First-principles data

Sc5GeSe3S2 (Cm) was studied in r²SCAN, where its calculated band gap equals 0.0 eV.